First-principles data

α-quartz SiO2 (P3221), B on Si's site next to Ge on Si's site, charge +1, spin 1, about C1 symmetry, nucleus: Si with 4 O at 1.59 to 1.69 Å, 1.69 Å from the atom with the most spin | r2SCAN on HSE06 geometries (remark: HSE06, which gave the structure, may spread the hole too far) | local spin population from Voronoi analysis: -0.010 electrons
Si–Si bond rupture in aqueous medium with HF2⁻ as the etching species (silicon represented by the cluster SiHF2–SiH3), explicit solvation by 3 further H2O, 1 mol dm⁻³ etchant, associative mechanism as an alternative to the lowest route found | PBE0-D3(BJ)/SMD//B3LYP-D4 (remark: this method missed its lab check) | Gibbs free energy barrier at 25 °C (largest rise from the reactants or any preceding minimum): 64.4 kJ mol⁻¹
a shorted capacitor of wurtzite Al0.67Sc0.33N (0001) between Ti-ended TiC(111) electrodes, 8 cation planes thick, ordered alloy with zigzag chains of the rarer cation, rock-salt TiC strained to fit the film, abrupt single-domain model | LDA on r2SCAN+rVV10 geometries (remark: not checked against measurements; the electrode is strained by up to 7.1%; a band edge is near the Fermi level in r2SCAN+rVV10, so carriers may spill into the film) | electric field in the film perpendicular to the interfaces (positive in the polarisation direction): -2.1 MV/cm
one added water molecule (whole or as two hydroxyls) in amorphous In-Ga-Zn oxide (In:Ga:Zn = 1:3:2), at a site beside a void where it rests at charge 0 as two hydroxyls, with O bonded to Ga at 1.94 Å, In at 2.32 Å, and O bonded to Ga at 1.89 Å, In at 2.17 Å | HSE06 (relaxed in HSE06) (remark: a learned potential made the glass; not checked against measurements, and a related check on crystals missed; one site in one model) | ΔE(molecule → 2 OH): -0.17 eV
O⁻ + SnO⁺ ion-pair channel of gas-phase SnO2 under electron impact | B2GP-PLYP-D3(BJ)//ωB97X-D3(BJ) (remark: not checked against measurements) | minimum energy thermochemically required for the reaction at 0 K: 10.74 eV
diamond cubic Si (Fd-3m), Au on Si's site next to Te on Si's site, net spin 2 μB at charge +1 and 1 μB at charge 0 | HSE06 + one-dimensional multiphonon theory (remark: the spin is unsure; from an extrapolated curve; such values missed their lab check badly, and real capture can be far faster) | direct NMP hole capture cross section, 300 K, charge state 0: 2.2e-16 cm² | direct NMP hole capture cross section, 150 K, charge state 0: 8.8e-18 cm² | direct NMP hole capture cross section, 450 K, charge state 0: 8.7e-16 cm² | direct multiphonon hole capture coefficient at 300 K for the defect in charge state 0: 3.4e-09 cm³/s | E_a of the hole-capture cross-section σ_p(T) around 300 K (initial charge state q = 0): 0.10 eV
a-InGaZnO (In:Ga:Zn = 5:1:3), In atom (bonded to 6 O; 3.89 Å from the defect) at an O vacancy holding two H (charge 0; as two H on metals; the missing O was bonded to 2 In and 1 Zn; nearest metals In at 2.1 Å, In at 2.1 Å, Zn at 2.2 Å, In at 3.2 Å and Zn at 3.2 Å) | DFT-r2SCAN (remark: not checked against measurements; a learned potential made the glass; with the core hole its sign may differ) | In 1s binding energy shift without final-state effects, relative to the In average in the defect-free film: -0.23 eV | initial-state In 1s core-level binding energy shift relative to the same atom in the defect-free structure: -0.06 eV
amorphous indium zinc oxide with an atomic In:Zn ratio of 2:1, In atom (bonded to 6 O at 2.15 to 2.34 Å), melt-quench model no. 2, without defects | DFT-r2SCAN (remark: such values missed their lab check, which had only other elements; a learned potential made the glass) | ¹¹⁵In quadrupolar coupling constant C_Q: -137 MHz | electric-field-gradient (EFG) asymmetry η: 0.73
gaseous BMe(OMe)2, name: dimethoxy(methyl)borane | binary-encounter-Bethe (BEB) theory on Hartree-Fock orbitals with an ωB97M-V threshold (remark: not checked against measurements) | ⟨σ_ion v⟩ for Maxwellian electrons at kT_e = 2 eV: 1.3e-16 m³/s | ⟨σ_ion v⟩ for Maxwellian electrons at kT_e = 3 eV: 1.4e-15 m³/s | ⟨σ_ion v⟩ for Maxwellian electrons at kT_e = 5 eV: 1.2e-14 m³/s | ⟨σ_ion v⟩ for Maxwellian electrons at kT_e = 10 eV: 7.3e-14 m³/s
the reaction cyclo[CH(SiH2)CHCHCHCH]* → cyclo[CH(SiH)CHCHCHCH]* + H* on Si-terminated C49-TiSi2(021) (axes a < c < b) | RPBE//rev-vdW-DF2 (remark: the saddle has no imaginary mode on a rigid slab; the surface itself rearranges; the barrier may be too low, as DFT didn't follow the whole path) | intrinsic activation energy of the surface step, from the adsorbed reactant: 0.57 eV
perovskite BaTiO3 supercell of 8 formula units with 1 Ba removed and 2 H added interstitially, most stable configuration found, fully relaxed, P1 symmetry, pseudocubic a ≤ b ≤ c, clamped single-domain values at 0 K | r2SCAN+rVV10 with PBEsol's Born charges and ε∞ (remark: this method missed its lab check; the cell is polar, so this may be a frozen ferroelectric's response) | avg. static dielectric constant κ: 54.5 | static dielectric constant along a: 106 | ε_b(0): 29.6 | static permittivity ε_c: 27.4
gaseous TeCl(OMe), name: chloro(methoxo)tellurium | ωB97M-V//ωB97X-D3(BJ) (remark: not checked against measurements) | IP_vert: 8.58 eV | adiabatic IE: 8.35 eV | vertical electron affinity EA_v: 0.42 eV | electron affinity (adiabatic): 1.96 eV | vertical detachment energy of the anion: 3.38 eV
InGaZnO4 (amorphous), reaction In-O + H2O → In-OH + H-O of one molecule with one In-O bond, at one 2.12 Å bond picked for a low transition state, with the attacked In bonded to 6 O, and the leaving O to 1 Zn and 2 In at angles of 116° and 138° to the bond, with the molecule beside it, before it reacts | r2SCAN+rVV10 (remark: a learned potential made the glass; other bonds change too) | distance between the attacked In and the leaving O: 2.17 Å | distance of the molecule's oxygen atom from the attacked indium atom: 3.06 Å | separation between the incoming molecule's O and the transferred H: 0.99 Å | distance of the transferred hydrogen atom from the leaving oxygen atom: 1.99 Å
gaseous Si(NH2)(NMe2)3, name: aminotris(dimethylamino)silane | ωB97X-D3(BJ) | stockholder (Hirshfeld) charge on Si: 0.47 e | net Hirshfeld charge on the amido (NH2) group: -0.11 e | q_Hirshfeld per NMe2 ligand: -0.11 e
zinc-blende GaAs, V_As-H_i pair, charge +1, spin 1/2, about Cs symmetry, nucleus: Ga with 4 As at 2.45 to 2.46 Å, 4.08 Å from the atom with the most spin | r2SCAN on HSE06 geometries (remark: this charge is never the stable one) | local spin population from Voronoi analysis: 0.027 electrons
gas-phase dissociative electron attachment e⁻ + tBu-amd → (CH3)3CNCNC(CH3)3⁻ (as loosely held pieces) + CH3, parent molecule: the neutral radical of the N,N'-di-tert-butylacetamidinato ligand | PBE0-D3(BJ)//ωB97X-D3(BJ) (remark: not checked against measurements) | minimum energy thermochemically required for the reaction at 0 K: 0.96 eV
Rh adatom (single) on Rh(111), top layer Rh_3Sb in composition | DFT-PBEsol (remark: the added element's arrangement is assumed) | nearest-neighbour distance to Rh at the saddle point for the most facile hop: 2.39 Å | saddle-point height over the outermost atom of the clean surface, lowest-energy hopping path: 1.70 Å | QTAIM (Bader) charge at the saddle point of the lowest-barrier hop: -0.15 e | adatom local spin magnetic moment, magnitude, by Hirshfeld analysis at the saddle of the minimum-barrier hop: 0.00 μB
an isolated pair of neutral Si and Se atoms, lowest electronic state found, relative to the separate atoms | scalar-relativistic PBE0 (remark: not checked against measurements) | interaction energy at a separation of 0.2 Å: 9021.6 eV | interaction energy at a separation of 0.25 Å: 5632.9 eV | interaction energy at a separation of 0.3 Å: 3658.7 eV | interaction energy at a separation of 0.35 Å: 2477.8 eV | interaction energy at a separation of 0.4 Å: 1750.3 eV | interaction energy at a separation of 0.45 Å: 1284.1 eV
hydroxylated m-ZrO2(-111) with 4.5 bridging OH/nm², reaction O-H* + MoO2Cl2 → O-MoO2Cl* + HCl at a full inhibitor layer of butylphosphonic acid (bound by BuPO3H2 + OH* → PC4H10O3* + H2O; 4.5 per nm²), 1.33 nm² slab cell, gas phase at 10 Pa | transition-state theory on r2SCAN+rVV10 (remark: not checked against measurements; from a constrained structure, not a true saddle; the reference layer relaxed to a lower form; with estimated vibrations) | log10 of the frequency factor for reaction of the adsorbed molecule in s⁻¹ at 400 °C: 11.0 | log10 of the first-order rate constant for reaction of the adsorbed species, in s⁻¹, at 400 °C: -14.2
layered hexagonal (held flat) ZnO with Mg on 16.7% of the cation sites, clamped to the wurtzite phase's (0001) plane at 0% biaxial strain, one quasi-random Zn40Mg8O48 cell | r2SCAN+rVV10 | unit-cell volume per cation site: 21.57 Å³ | c/a ratio: 1.476 | (σ_xx + σ_yy)/2 with z along the plane normal, tensile positive: -20.8 GPa
Si3Ge (P-4m2) with P on 2.08% of the Si sites (7.5×10²⁰ cm⁻³), ordered alloy, periodic array of neutral dopants, site beside 4 Si, at the undoped r2SCAN lattice, site symmetry -42m, no spin-orbit coupling | TASK on r2SCAN geometries (remark: the same calculation in HSE06 missed its lab check; another form is close in energy, and other methods may prefer it) | calculated ΔE_g (undoped host, same electron density, jellium background): -0.025 eV
Si-N bond breaking by OH⁻(aq) in SiCN modeled as a Si(OH)3-N(CH3)2 cluster, 3 extra explicit H2O, [etchant] = 1 M, associative pathway | PBE0-D3(BJ)/SMD//B3LYP-D4 (remark: this method missed its lab check; ωB97M-V's Si-N barriers are far below those from measured etch rates) | Gibbs free energy barrier at 25 °C (largest rise from the reactants or any preceding minimum): 54.3 kJ mol⁻¹ | base-10 logarithm of the per-bond Eyring rate in s⁻¹ at 25 °C and an etchant concentration of 1 mol L⁻¹: 3.3
surface step Al(Me-amd)I2* → AlI2* + Me-amd* on the Al/Ir-terminated IrAl(110) surface, Me-amd: N,N'-dimethylacetamidinate | rev-vdW-DF2 | Al-N bond length in the transition state (breaking bond): 2.86 Å | magnitude of the TS imaginary frequency with the slab atoms held fixed: 82 cm-1 | transition-state net Bader charge of the adsorbate: 0.02 e | ZPE difference between transition state and initial state: -0.02 eV
TiN(100) (clean surface), RuO4 adsorbed on a full inhibitor layer of butanethiol (bound by BuSH → C4H9S* + ½ H2; 5.6 per nm²), 1.78 nm² slab cell, gas phase at 10 Pa | transition-state theory on r2SCAN+rVV10 (remark: not checked against measurements; the reference layer relaxed to a lower form; with estimated vibrations) | common logarithm of the fraction of sites occupied by the intact molecule at equilibrium at 250 °C, disregarding reactions: -6.4
interfacial Ge dangling bond (O₂Ge back-bonds) at the Ge(001)/GeO2 interface, structural model 2, 1.1 Å into the amorphous GeO2 from interface 1, total charge 0, reaction: Ge• + HF → Ge-F + H | RPBE + transition-state theory with a kT/h prefactor (remark: one path at one site in one model; a route with other bond changes is lower; an end point may not be fully relaxed; more than one step, with one saddle converged; not checked against measurements) | common logarithm of the zero-point-corrected back-reaction rate in s⁻¹ at 125 °C: 6.9 | common logarithm of the zero-point-corrected back-reaction rate in s⁻¹ at 400 °C: 9.6
clean (110) InP, reaction H2S(g) → SH* + H* (dissociative adsorption; SH goes to the In atom and H to the P atom) at two top atoms that surface each other across a trough (bare In and bare P), 1.47 nm² supercell | HSE06-D3(BJ)//r2SCAN+rVV10 (remark: not checked against measurements) | adsorption energy E_ads of the reactant (negative = exothermic): -0.97 eV | reaction energy ΔE_r with respect to the isolated reactants: -1.03 eV
2H-MoS2:Ta (P63/mmc, 12.5% Mo-site substitution, [Ta] = 2.3×10²¹ cm⁻³), layered bulk, periodic dopants (q = 0), undoped r2SCAN+rVV10 cell, w/o SOC | TASK on r2SCAN+rVV10 geometries (remark: not checked against measurements; the band is ill-defined at some k-points) | v_doped/v_undoped (band velocity at the Fermi surface, supercell folding corrected): 1.05 | unfolded spectral weight at the Fermi level: 78 % | Ta band character at E_F: 3.5 % | contribution of the replaced host atom to the band at the Fermi surface before doping: 8.0 %
gas-phase dissociation TaMeCl3 → TaMeCl2 + Cl | ωB97M-V//ωB97X-D3(BJ) (remark: not checked against measurements; a ground state's spin is unsure) | D_0: 4.64 eV
free-standing (101) slab of polar orthorhombic (Pca21) HfO2 with 8 cation layers, polar axis: c, cell area: 36 Å², positive face: N replaces O, negative face: H⁺ added, 1 of each per cell | one-shot HSE06 on r2SCAN+rVV10 orbitals and geometries (remark: not checked against measurements) | surface energy γ (mean of both faces, relative to the crystal and free NH3 and H2O at 0 K): 1.92 J m-2 | energy above the monoclinic bulk (space group P21/c), with NH3 and H2O referenced to the free molecules at 0 K: 616.8 meV per cation | parent bulk phase energy with the monoclinic (P21/c) bulk set to zero: 71.9 meV per cation | ΔE_rxn per surface charge pair for bare slab + NH3 → modified slab + H2O: -0.055 eV
rock-salt MgO supercell with 4 of its 16 Mg atoms replaced by Be, one quasi-random cell, (001) film at +1% biaxial strain, space group P1, pseudocubic axes a ≤ b, single domain at 0 K and fixed strain | r2SCAN+rVV10 with PBEsol's Born charges and ε∞ (remark: this method missed its lab check; r2SCAN+rVV10 misses the rise in permittivity seen in real (Be,Mg)O films) | avg. static dielectric constant κ: 9.79 | static out-of-plane permittivity: 9.25 | static dielectric constant along a: 9.84 | ε_b(0): 10.2 | static permittivity ε_c: 9.28
an O vacancy near the interface of amorphous Al2O3 on amorphous InGa3Zn2O8, 2.3 Å into the amorphous InGa3Zn2O8 from interface 2, total charge +2, reaction: H in the O vacancy + H on a nearby anion → the vacancy + H2 | HISS (remark: one path at one site in one model; the H2 is bound to the site; may include a change elsewhere in the stack; more than one step, with one saddle converged; the reactants have a lower arrangement; not checked against measurements) | forward reaction barrier: 1.54 eV
gaseous Mo(OH)3, name: trihydroxomolybdenum | binary-encounter-Bethe (BEB) theory on Hartree-Fock orbitals with an ωB97M-V threshold (remark: not checked against measurements; Hartree-Fock's electronic state may differ from DFT's) | maximum total electron-impact ionization cross section: 9.79 Å² | peak position of the electron-impact ionization cross section: 92 eV